Task: estimate the r2SCAN+rVV10 result for the band of the antisymmetric Si-H stretch of SiH3 bonded to Ge (2 modes per cell) at the reacting site after the step Si2H6(g) → SiH3* + SiH3* (at neighbouring atoms of two dimers in one row (bare Si and bare Ge)) on Si(001)-(2×1) surface terminated with hydrogen except at the reaction site (2.4 nm² cell) (remark: the product may have lower forms).
Answer: mean bond distance of the stretching bonds 1.485 Å and longitudinal Cartesian force constant between the bonded atoms 16.7 eV/Å²

Task: estimate the rev-vdW-DF2 result for the band of the antisymmetric N-H stretch of hydrogen-bonded NH2 bonded to Si (one mode per cell) at the reacting site after the step N-H* + MoF6 → N-MoF5* + HF on β-Si$_3$N$_4$(0001) with 6.0 NH$_2$/nm² and 6.0 NH/nm² (1.5 nm² cell) (remark: the product may have lower forms).
Answer: mean bond distance of the stretching bonds 1.022 Å